Simulation summary

Within LAK on r2SCAN geometries, an O atom (bonded to 2 In, 1 Ga and 1 Zn; to 3 In and 1 Ga without the defect; 3.30 Å from the defect) at an O vacancy holding one H (charge -1; as H on metal; the missing O was bonded to 1 In, 1 Ga and 2 Zn; nearest metals Ga at 1.5 Å, In at 1.9 Å, Zn at 2.2 Å, In at 3.0 Å and In at 3.6 Å) in amorphous InGaZnO_x (In/Ga/Zn molar ratio 2/1/2) (remark: such values missed their lab check; a learned potential made the glass; metals trap two of the electrons, and in HSE06 such forms are almost never as stable as charge +1) is found to have a ¹⁷O QCC (C_Q) of 3.65 MHz.
a shorted capacitor of tetragonal (P4mm) BaTiO3 (001) between SrO-ended SrVO3(001) electrodes (17 cation planes thick, ending in TiO2, cubic perovskite SrVO3 strained to fit the film, abrupt single-domain model) was studied in RPBE on r2SCAN+rVV10 geometries (remark: the same calculation in r2SCAN+rVV10 missed its lab check; sensitive to spin; carriers spilled into the film in r2SCAN+rVV10, so barriers and fields reflect a pinned band edge, not the interface; includes any change in the interface's bonding), where its ΔφBn on switching P from pointing toward the electrode to pointing away from it equals 0.56 eV.
Within rev-vdW-DF2, Mo(CH3C(CH2)(CH3)N)((CH3)3CN)(N(CH3)2)2 adsorbed on Si-terminated hexagonal MoSi2(10-11) (remark: this method missed its lab check; some starts fell apart, so it may be short-lived) is found to have a formation energy w.r.t. Mo(s) + CH4(g) + NH3(g) + H2(g) of 8.01 eV.
Randomly placed Al atoms on Rh sites in Rh (Fm-3m) (2.9 per 100 lattice sites) was studied in PBEsol, where its typical spacing from one aluminum atom to the closest other aluminum atom equals 4.16 Å, its typical nearest-neighbor distance from Al to Rh equals 2.65 Å and its typical spacing from one rhodium atom to the closest other rhodium atom equals 2.66 Å.
Within LAK on r2SCAN geometries, an O atom (bonded to 1 In, 1 Ga and 2 Zn; 3.98 Å from the defect) at an O vacancy holding one H (charge +1; as H on metal; the missing O was bonded to 1 In and 2 Ga; nearest metals Ga at 1.9 Å, Ga at 1.9 Å, In at 2.7 Å, Zn at 3.4 Å and In at 3.5 Å) in amorphous InGaZnO_x (In/Ga/Zn molar ratio 1/3/2) (remark: such values missed their lab check; a learned potential made the glass) is found to have a ¹⁷O QCC (C_Q) of -1.25 MHz.
A missing In atom (v_{In}) in bixbyite In2O3 (In site type: 6 × O at mean 2.19 Å, spin polarization 2 μB at q = +1 and 1 μB at q = 0) was studied in HSE06 (remark: the same atoms are lower as another defect; the carrier changes its orbital on the way; the host also self-traps holes; from an extrapolated curve; such barriers missed their lab check, and real ones can be far lower), where its ΔEb for hole capture, q = 0 (classical, from potential energy curves along the configuration coordinate) equals 0.00 eV.
Substitutional C on the O site (C_{O}) in MgO (charge: +1 e, spin state: S = 3/2, approximate point group: m-3m (Oh)) was studied in DD-PBE0 on HSE06 geometries (remark: such values missed their lab check; not corrected for spin contamination; values under 150 MHz may be the supercell's), where its axial ZFS DSS from the spin-spin interaction alone equals -1 MHz and its magnitude of the zero-field splitting parameter E (spin-spin contribution only) equals 0.00 MHz.
Substitutional Co on the N site (Co_{N}) in WN (Pm-3m) (rich limits from the elemental reference phases or the onset of spontaneous vacancy formation, neglecting secondary compound phases) was studied in optB86b-vdW on r2SCAN geometries (remark: not checked against measurements), where its solution energy of Co under W-rich conditions, relative to bulk Co equals 1.92 eV and its solution energy of Co under N-rich conditions, relative to bulk Co equals 3.00 eV.
Within CCSD(T)//ωB97X-D3(BJ), the gas-phase DEA reaction ScCl2Br + e⁻ → ScCl2 + Br⁻ (remark: not checked against measurements) is found to have a 0 K thermochemical limit for the reaction of 1.51 eV.
The As-N pair (As_{Si}–N_{C}) in 4H-SiC (4H polytype, charge +1, spin 1/2, on the hexagonal site of C and the quasi-cubic site of Si, about Cs symmetry, nucleus: N with 3 Si at 1.80 to 1.81 Å, part of the defect, 2.39 Å from the atom with the most spin) was studied in DD-PBE0 on HSE06 geometries, where its ¹⁴N Fermi contact hyperfine constant equals 69.1 MHz, its dipolar hyperfine coupling T of ¹⁴N (A∥ = A_iso + 2T) equals 11.8 MHz, its ¹⁴N NQCC equals -0.89 MHz and its net spin within the atom's Voronoi cell equals 0.238 electrons.
Within rev-vdW-DF2, AlH(CH3)2Cl* → Al(CH3)2Cl* + H* on Al/Sc-terminated Al3Sc(111) (remark: this method missed its lab check) is found to have an activation barrier relative to the adsorbed reactant of 0.10 eV.
polar o-Hf0.5Zr0.5O2 with 6.25% of the cations replaced by B and 1.56% of the O sites left vacant as compensation (zero stress, single Hf15Zr15B2O63 SQS, homogeneous polarization switching via Pbcm, O ions crossing the cation planes) was studied in LDA (remark: the same calculation in r2SCAN+rVV10 missed its lab check; real films switch at far lower fields), where its intrinsic coercive field from max. dE/dP along the path, forward switching equals 28.9 MV/cm and its Ec,int from the path's maximum slope, backward direction equals 21.9 MV/cm.
Within rev-vdW-DF2, acac adsorbed on Ir(211) (acac: acetylacetonate) is found to have a minimum adsorbate–surface C–Ir distance of 2.11 Å, a minimum adsorbate–surface O–Ir distance of 2.01 Å, a maximum C-C bond length within the adsorbate of 1.50 Å and a longest C-O bond length in the adsorbate of 1.36 Å.
the rupture of the Si–N bond of Si(NH2)3-NH2 (a model cluster for silicon nitride) by a water molecule with the aid of the F⁻ anion in aqueous solution (3 added explicit waters, c(etchant) = 1 mol/L, along the associative path) was studied in DLPNO-CCSD(T)/CBS//B3LYP-D4 plus ωB97M-V/SMD solvation (remark: this method missed its lab check; ωB97M-V's Si-N barriers are far below those from measured etch rates), where its activation free energy at 25 °C (largest rise from the reactants or any earlier minimum) equals 102.2 kJ/mol and its decadic logarithm of the Eyring–Polanyi rate per bond in s⁻¹ at 25 °C with etchant at 1 mol dm⁻³ equals -5.1.
polar orthorhombic ZrO2 (space group Pca2_1) with 6.25% of the cations replaced by Lu and 6.25% by Nb (zero external stress, random alloy modelled by one Zr28Lu2Nb2O64 SQS) was studied in HSE06, where its mean static dielectric constant at fixed strain equals 25.6, its εa at fixed strain (static, long axis) equals 21.5, its ε22^S (static) equals 27.9 and its κ along the polar axis c (static, fixed strain) equals 27.5.
The reaction O-H* + MoO2Cl2 → O-MoO2Cl* + HCl at a full inhibitor layer of 1-octanethiol (bound by OctSH + OH* → C8H17S* + H2O; 4.5 per nm²) on amorphous Al2O3 with 7.2 OH per nm² (1.11 nm² cell) was studied in HSE06-D3(BJ)//r2SCAN+rVV10 (remark: not checked against measurements; an unconfirmed saddle; one patch of a glass that a learned potential made; the slab has a lower form), where its apparent barrier (transition state vs. separated reactants) equals 0.94 eV and its activation energy from the adsorbed state equals 1.40 eV.